Computed values

formula	system	functional	remark	⁶⁷Zn C_Q [MHz]	asymmetry η_Q of the quadrupole coupling tensor
amorphous Ga-Zn-O with Ga:Zn = 1:5	Zn atom (bonded to 4 O; 3.07 Å from the defect) at interstitial H (charge -1; as H on metal; nearest metals Zn at 1.6 Å, Zn at 1.7 Å, Zn at 2.4 Å, Zn at 2.4 Å and Zn at 3.0 Å)	r²SCAN	such values missed their lab check; a learned potential made the glass; usually not the lowest form at this charge	-19.4	0.56